Calculated properties

At the DFT (r2SCAN) level, orthorhombic RhNiGd (Imma, no. 74) shows a largest atomic moment of 7.13 μB, a magnetisation of 1.65 T, a size of the spin polarisation at Fermi level of 17 % and a lead of parallel spins over the best other order of 20 meV per magnetic atom.